According to r²SCAN, defect complex of C_O and H near the interface of amorphous SiO2 on amorphous InGaZnO4 (z = 1.2 Å into amorphous SiO2, with z = 0 at interface 1) (remark: one site in one model; includes a wider rearrangement of the stack; an unsure charge correction; the passivant doesn't stay bonded at the defect; not checked against measurements) has a hydrogen binding energy (positive when bound, relative to the free atom) for a midgap Fermi level in amorphous InGaZnO4 of 3.26 eV.